First-principles data

Task: estimate the r2SCAN result for ordered HgSe0.5S0.5 (P3221).
Answer: compression modulus 16 GPa

Q: What does r²SCAN+U give for V6Mg2Cu4O21 (P1)?
A: The compression modulus is 74 GPa.